Calculated properties

PET-OMAD-S (machine-learned potential) run on gamma-CuI (F-43m), at 0.5 GPa finished: Hill shear modulus = 15.00 GPa, polycrystalline Young's modulus (Hill) = 40.99 GPa, stiffness matrix element C11 = 62.32 GPa, stiffness matrix element C12 = 45.76 GPa, stiffness matrix element C44 = 22.31 GPa, Poisson's ratio (Hill) = 0.367; vs measured: CuI (sphalerite, F-43m) at ambient pressure: C11 45.1 GPa, C12 30.7 GPa, C44 18.2 GPa
PET-MAD-S 1.6 (machine-learned potential) run on AlPtMo5Nb (Pmm2) finished: Hill shear modulus = 121.8 GPa, polycrystalline Young's modulus (Hill) = 304.9 GPa, Poisson's ratio (Hill) = 0.252, polycrystalline longitudinal sound velocity = 5.899 km/s, isotropic aggregate VS = 3.396 km/s, Debye temperature derived from elastic moduli = 449.1 K
PET-OMat-S (machine-learned potential) run on Hg3ZnSe2Te2 (R3m) finished: Hill shear modulus = 14.67 GPa, polycrystalline Young's modulus (Hill) = 39.08 GPa, stiffness matrix element C11 = 62.36 GPa, stiffness matrix element C12 = 28.14 GPa, stiffness matrix element C13 = 24.65 GPa, stiffness matrix element C33 = 69.02 GPa
GGA-PBEsol run on AgRb3Cs2O2Te (Pmm2) finished: Hill shear modulus = 8.65 GPa, polycrystalline Young's modulus (Hill) = 22.82 GPa, highest Γ-point phonon frequency of the simulation cell = 526.8 cm^-1, ΔE_mix vs. P4/mmm Cs5AgO2Te and P4/mmm Rb5AgO2Te = 2.714 meV per atom, Poisson's ratio (Hill) = 0.318, polycrystalline longitudinal sound velocity = 2.794 km/s
PET-OMAD-S (machine-learned potential) run on Cs2CaSe2 (Ibam) finished: Hill shear modulus = 5.48 GPa, polycrystalline Young's modulus (Hill) = 14.85 GPa, Poisson's ratio (Hill) = 0.355, polycrystalline longitudinal sound velocity = 2.529 km/s, isotropic aggregate VS = 1.201 km/s, Debye temperature derived from elastic moduli = 117.1 K
MACE-MPA-0 (machine-learned potential) run on Ir4LaSrGe4 (Cmmm) finished: Hill shear modulus = 58.41 GPa, polycrystalline Young's modulus (Hill) = 146.9 GPa, Poisson's ratio (Hill) = 0.257, polycrystalline longitudinal sound velocity = 4.013 km/s, isotropic aggregate VS = 2.294 km/s, Debye temperature derived from elastic moduli = 283.2 K
PET-OMAD-S (machine-learned potential) run on NiNbAl2 (P4/mmm) finished: Hill shear modulus = 78.40 GPa, polycrystalline Young's modulus (Hill) = 201.2 GPa, stiffness matrix element C11 = 237.2 GPa, stiffness matrix element C12 = 107.4 GPa, stiffness matrix element C13 = 114.3 GPa, stiffness matrix element C33 = 243.6 GPa
MACE-MPA-0 (machine-learned potential) run on Ge4C (R3m) finished: Hill shear modulus = 30.01 GPa, polycrystalline Young's modulus (Hill) = 80.57 GPa, stiffness matrix element C11 = 121.8 GPa, stiffness matrix element C12 = 65.10 GPa, stiffness matrix element C13 = 58.70 GPa, stiffness matrix element C33 = 163.0 GPa
MACE-MPA-0 (machine-learned potential) run on HfTi2ZrN4 (P3m1) finished: Hill shear modulus = 153.8 GPa, polycrystalline Young's modulus (Hill) = 383.1 GPa, stiffness matrix element C11 = 489.9 GPa, stiffness matrix element C12 = 140.6 GPa, stiffness matrix element C13 = 119.3 GPa, stiffness matrix element C33 = 517.4 GPa
GGA-PBEsol run on Pt2Nb3Ta3 (R32) finished: Hill shear modulus = 97.08 GPa, polycrystalline Young's modulus (Hill) = 255.7 GPa, stiffness matrix element C11 = 355.7 GPa, stiffness matrix element C12 = 158.1 GPa, stiffness matrix element C13 = 185.0 GPa, stiffness matrix element C33 = 325.9 GPa
PBEsol+SOC run on Pb4P2IBr (P2/m) finished: Hill shear modulus = 20.10 GPa, polycrystalline Young's modulus (Hill) = 52.14 GPa, Poisson's ratio (Hill) = 0.297, polycrystalline longitudinal sound velocity = 2.992 km/s, isotropic aggregate VS = 1.608 km/s, Debye temperature derived from elastic moduli = 173.4 K
PET-MAD-S 1.6 (machine-learned potential) run on TaZr2Mg (Cmmm) finished: Hill shear modulus = 33.76 GPa, polycrystalline Young's modulus (Hill) = 88.53 GPa, Poisson's ratio (Hill) = 0.311, polycrystalline longitudinal sound velocity = 4.068 km/s, isotropic aggregate VS = 2.130 km/s, Debye temperature derived from elastic moduli = 254.6 K
PET-OMat-S (machine-learned potential) run on SnSc2P (Cmcm) finished: Hill shear modulus = 40.13 GPa, polycrystalline Young's modulus (Hill) = 103.1 GPa, Poisson's ratio (Hill) = 0.284, polycrystalline longitudinal sound velocity = 5.375 km/s, isotropic aggregate VS = 2.950 km/s, Debye temperature derived from elastic moduli = 351.7 K
PET-OMat-S (machine-learned potential) run on Zr4CN3 (Pmmm) finished: Hill shear modulus = 143.8 GPa, polycrystalline Young's modulus (Hill) = 357.8 GPa, Poisson's ratio (Hill) = 0.244, polycrystalline longitudinal sound velocity = 7.773 km/s, isotropic aggregate VS = 4.524 km/s, Debye temperature derived from elastic moduli = 646.0 K
PET-OMAD-S (machine-learned potential) run on CuRh (P4/nmm) finished: Hill shear modulus = 105.1 GPa, polycrystalline Young's modulus (Hill) = 270.5 GPa, stiffness matrix element C11 = 376.7 GPa, stiffness matrix element C12 = 116.3 GPa, stiffness matrix element C13 = 167.0 GPa, stiffness matrix element C33 = 263.9 GPa
PET-MAD-S 1.6 (machine-learned potential) run on Cd7S4Se3 (Imm2) finished: Hill shear modulus = 15.07 GPa, polycrystalline Young's modulus (Hill) = 41.45 GPa, Poisson's ratio (Hill) = 0.375, polycrystalline longitudinal sound velocity = 3.845 km/s, isotropic aggregate VS = 1.719 km/s, Debye temperature derived from elastic moduli = 192.9 K